* AlAsCdSe (R3m), (11-20) surface, 4.1 Å film: TASK IP 6.03 eV
* dizinc titanate (P4_322), hafnium replacing titanium, 1 in 4: hybrid DFT (HSE06) calculated max. energy gap near EF 4.233 eV, calculated ε(lowest unoccupied) − ε(highest occupied) 4.233 eV; vs lab value: undoped Zn2TiO4 (cubic inverse spinel, Fd-3m): optical gap = 3.44 eV (direct Tauc plot, phase assigned within multiphase powder, diffuse reflectance Tauc plot)
* Ba2CaO9ScTi2 (P-3m1): hybrid DFT (HSE06) V/N 12.8 A^3/atom
* potassium tetrafluoropalladate(II) (C2/m), (110) surface, 5.0 Å film: hybrid DFT (HSE06) IP 5.77 eV